PET-OMat-S (machine-learned potential) gives monoclinic AuNiIr3 (P2/m) (SL with (m, n) = (1, 1)) a mean atomic volume of 14.5 A^3/atom.
PBEsol+D3(BJ) predicts that Mg2Cd2SSe3 (Cm) (remark: doubtful: it includes the strain energy of another functional's geometry) has a formation energy of -0.88 eV per atom.
rev-vdW-DF2 predicts that trigonal TaSeS (P3m1) (SL with (m, n) = (3, 3)) has a density of states within about 0.4 eV of the Fermi energy of 0.485 states/eV per atom.
HSE gives MgCdY6Al4 (P4/mmm) (1 + 1 superlattice) a formation energy of -0.43 eV per atom.
PBEsol+DMFT gives La2Rh2B2CN (P4mm) (1 + 1 superlattice) a maximum PM-phase persistent d-shell moment of 0.059 Bohr magnetons, a maximum short-time (τ = 0) d-shell moment of 1.219 Bohr magnetons and a quasiparticle mass enhancement 1/Z of 1.043.
LDA predicts that a sheet of boron monoselenide (double layer, interlayer rotation 180°, Se–Se eclipsed across the interface) has a conduction band minimum below the vacuum level of 3.33 eV.
GGA-PBEsol predicts that aluminium nitride has an effective mass of electrons of 0.30 m₀.
SevenNet-l3i5 (machine-learned potential) predicts that orthorhombic Pt2Ta (Cmcm) (remark: doubtful) has a formation energy of -0.76 eV per atom.
GGA-PBEsol predicts that orthorhombic VNbC2 (Pmmn) (SL with (m, n) = (2, 2)) has a mean atomic volume of 9.9 A^3/atom.
GGA-PBEsol predicts that tetragonal Al2NbTi (P4/mmm) (SL with (m, n) = (3, 3)) has a second-order elastic constant C11 of 275.0 GPa, a second-order elastic constant C12 of 55.56 GPa, a second-order elastic constant C13 of 93.58 GPa, a second-order elastic constant C33 of 208.1 GPa and a second-order elastic constant C44 of 117.8 GPa.
PET-MAD-S 1.6 (machine-learned potential) predicts that tetragonal ordered CuAl0.5Ga0.5Te2 (I-4) (SL with (m, n) = (1, 1)) has a θ_D from elastic constants of 225.8 K.
HSE06+D3(BJ) predicts that trigonal ordered Ta0.5Nb0.5S2 (P-3m1) (SL with (m, n) = (4, 4)) has a calculated bandgap energy of 0.00 eV.
MS0 gives orthorhombic Au5Ti (Cmmm) a net spin moment of 0.17 μ_B/atom.
PET-OMAD-S (machine-learned potential) gives hexagonal barium silicide (P6/mmm) a formation energy of -0.39 eV per atom. Experimentally, BaSi2 (Pnma) has a formation enthalpy of -36.6 kcal/mol (298 K).
vdW-DF2 predicts that alpha-silver gallate (R-3m) has an effective mass of electrons of 0.34 m₀.
LDA gives cubic ZrRb2Br6 (Fm-3m) (remark: doubtful: it includes the strain energy of another functional's geometry) a formation energy of -1.89 eV per atom.
r²SCAN gives hexagonal NiPtFe4 (P6/mmm) a net spin moment of 2.03 μ_B/atom.
WC predicts that tetragonal PdNbTa (P4/mbm) (SL with (m, n) = (1, 1)) (remark: doubtful) has an extinction coefficient at 589 nm of 3.967.
PBEsol+DMFT predicts that Fe4RbKSe4 (P4/nmm) (2 + 2 superlattice) has a calculated bandgap energy of 0.00 eV.
SevenNet-l3i5 (machine-learned potential) gives hexagonal ordered Na0.5Li0.5BC (P-6m2) (SL with (m, n) = (2, 2)) a formation energy of -0.24 eV per atom.
r²SCAN predicts that rhombohedral SnSc2S (R-3m) has a density of states within about 0.4 eV of the Fermi energy of 0.547 states/eV per atom.
GGA-PBEsol gives orthorhombic ordered Sn0.5Si0.5O2 (Cmmm) a median energy of optical transitions of 10.29 eV.
MACE-MPA-0 (machine-learned potential) predicts that Ni6SiGe (Fm-3m) (1 + 1 superlattice) has a formation energy of -0.35 eV per atom.
GGA-PBEsol predicts that full-Heusler TiFe2Si has a hole effective mass (harmonic mean over directions) of 0.385 m₀.